## TlAuMg₄ (I422, #97)
DFT-PBEsol results
bulk modulus K: 50 GPa

## Zn₂Rh₃Sb (P-3m1, #164)
DFT (r2SCAN) results
lowest ω_opt(Γ) (< 0 if imaginary): 108.0 cm^-1

## HgCd4S2Te3 (R3m)
hybrid DFT (HSE06) results
theoretical E_gap: 0.46 eV

## SiSTe (R-3m)
r²SCAN+D3(BJ) results
remark: without LO-TO splitting
highest Γ-point phonon frequency: 437 cm^-1

## PbMgCs₂Se₃S (Cm, #8)
DD-RSH-CAM results
theoretical E_gap: 2.82 eV

## GaInAsP (I2₁2₁2₁, #24)
HISS results
theoretical E_gap: 1.71 eV

## PdGaO2 (R-3m)
DFT (r2SCAN) results
300 K lattice-scattering resistivity in the basal plane: 3.820 μΩ·cm
c-axis resistivity due to electron-phonon scattering at 300 K: 78.22 μΩ·cm
electron-phonon coupling parameter: 0.079
electron MFP at 300 K: 45.56 nm

## AlYGe (P-6m2, #187)
DFT-PBEsol results
300 K lattice-scattering resistivity in the basal plane: 30.19 μΩ·cm
c-axis resistivity due to electron-phonon scattering at 300 K: 35.76 μΩ·cm
electron-phonon coupling parameter: 0.162
electron MFP at 300 K: 16.75 nm